First-principles data

| formula | space group | system | method | remark | transverse ordinary magnetoresistance Δρ/ρ0 (three-axis mean, B × mean free path = 100 T·nm) [%] | transverse ordinary magnetoresistance Δρ/ρ0 (three-axis mean, B × mean free path = 1000 T·nm) [%] | orbital Δρ/ρ (B ∥ I, three-axis average, Bℓ = 100 T nm) [%] | orbital Δρ/ρ (B ∥ I, three-axis average, Bℓ = 1000 T nm) [%] |
|---|---|---|---|---|---|---|---|---|
| orthorhombic Y₃Ru | Pnma | DFT-r2SCAN optimised structure, c0 < a0 < b0 | HSE06 + Boltzmann transport with a constant mean free path | not checked against measurements | 5.0 | 110 | 3.0 | 48 |
| SrPb | Cmcm | r2SCAN structure, axes c < a < b | LAK + Boltzmann transport with a constant mean free path | not checked against measurements | 1.1 | 37 | 0.62 | 9.1 |
| hexagonal Bi₂Ta₃S₆ | P6₃/mcm | r2SCAN-relaxed structure | r²SCAN + Boltzmann transport with a constant mean free path | not checked against measurements | 1.4 | 25 | 0.15 | 2.5 |
| Na2HgPb | Cmcm | r2SCAN structure, axes c < b < a | HSE06 + Boltzmann transport with a constant mean free path | not checked against measurements | 6.8 | 170 | 2.8 | 35 |
| AgTe3 | Im-3m | r2SCAN structure | HSE06 + Boltzmann transport with a constant mean free path | not checked against measurements; without dispersion, so weakly bound layers or chains may lie too far apart; the lattice has imaginary phonons at 295 K in one or more functionals | 3.5 | 56 | 0.97 | 11 |
| tetragonal ScAg₄ | I4/m | r2SCAN-relaxed structure | r²SCAN + Boltzmann transport with a constant mean free path | not checked against measurements | 1.2 | 31 | 0.74 | 16 |
| ZrRuP | Pnma | r2SCAN structure, axes b < a < c | PBEsol + Boltzmann transport with a constant mean free path | not checked against measurements | 0.90 | 32 | 0.57 | 19 |
| W2NiB2 | Immm | r2SCAN structure, axes a < b < c | r²SCAN+SOC + Boltzmann transport with a constant mean free path | not checked against measurements | 2.6 | 100 | 0.90 | 21 |
| AuCu3-type YTl3 | Pm-3m | r2SCAN structure | PBEsol + Boltzmann transport with a constant mean free path | not checked against measurements | 3.4 | 56 | 1.8 | 29 |
| orthorhombic Y₃Ir | Pnma | DFT-r2SCAN optimised structure, c0 < a0 < b0 | HSE06 + Boltzmann transport with a constant mean free path | not checked against measurements | 4.8 | 110 | 2.0 | 32 |
| PdBi | P21/c | r2SCAN structure, axes a < c < b | r²SCAN+SOC + Boltzmann transport with a constant mean free path | not checked against measurements | 2.3 | 56 | 0.88 | 17 |
| beta-MoGe2 | I4/mmm | r2SCAN structure | PBEsol + Boltzmann transport with a constant mean free path | not checked against measurements | 1.2 | 40 | 0.41 | 5.5 |
| tetragonal Pt₅AgSi | P4/mmm | r2SCAN-relaxed structure | HSE06 + Boltzmann transport with a constant mean free path | not checked against measurements | 2.7 | 55 | 1.3 | 21 |
| C14 Laves phase Na₂Ba | - | r2SCAN-relaxed structure | r²SCAN + Boltzmann transport with a constant mean free path | not checked against measurements; a lower, magnetic state may exist | 6.0 | 120 | 2.5 | 26 |
| orthorhombic YPdGe | Imm2 | r²SCAN meta-GGA geometry, axes labelled b, c, a from longest to shortest | PBEsol + Boltzmann transport with a constant mean free path | not checked against measurements | 3.8 | 96 | 1.4 | 22 |
| tetragonal KAu₄Sn₂ | I4̄c2 | r2SCAN-relaxed structure | r²SCAN+SOC + Boltzmann transport with a constant mean free path | not checked against measurements | 4.7 | 84 | 1.6 | 23 |
| B2 LaTl | - | r2SCAN-relaxed structure | r²SCAN + Boltzmann transport with a constant mean free path | not checked against measurements | 0.94 | 31 | 0.35 | 8.3 |
| rhombohedral YNi₁₂B₆ | R3̄m | r2SCAN-relaxed structure | r²SCAN+SOC + Boltzmann transport with a constant mean free path | not checked against measurements | 2.1 | 50 | 0.95 | 21 |
| PdSbSe | P213 | r2SCAN structure | LAK + Boltzmann transport with a constant mean free path | not checked against measurements | 1.7 | 62 | 0.80 | 20 |
| YAgSi | P-62m | r2SCAN structure | PBEsol + Boltzmann transport with a constant mean free path | not checked against measurements | 2.4 | 89 | 0.62 | 14 |
| orthorhombic Sc₂Os₅B₄ | Pbam | DFT-r2SCAN optimised structure, c0 < a0 < b0 | r²SCAN + Boltzmann transport with a constant mean free path | not checked against measurements | 0.86 | 44 | 0.26 | 9.4 |
| hexagonal Sc₅Pt₉Si₇ | P6̄ | r2SCAN-relaxed structure | r²SCAN+SOC + Boltzmann transport with a constant mean free path | not checked against measurements | 1.3 | 54 | 0.71 | 24 |
| BaNiO3-type BaTiSe₃ | - | r2SCAN-relaxed structure | HSE06 + Boltzmann transport with a constant mean free path | not checked against measurements; without dispersion, so weakly bound layers or chains may lie too far apart; its Fermi surface is small, so slight doping could change this greatly; this method found a gap on its coarse mesh, which may be false | 7.1 | 200 | 3.1 | 24 |
| orthorhombic ScNiGa₂ | Cmcm | r²SCAN meta-GGA geometry, axes labelled b, c, a from longest to shortest | HSE06 + Boltzmann transport with a constant mean free path | not checked against measurements | 1.2 | 27 | 0.38 | 9.0 |